Simulation summary

1. Mn2Co4SiGe in P4/mmm, no. 123: r2SCAN (remark: doubtful: it includes the strain energy of another functional's geometry) alloy formation enthalpy from the Fm-3m parent compounds MnCo2Si and MnCo2Ge 1.388 meV atom⁻¹
2. Mn4Co8SiGe3 in Pm-3m, no. 221: PBEsol alloy formation enthalpy from the Fm-3m parent compounds MnCo2Si and MnCo2Ge 0.643 meV atom⁻¹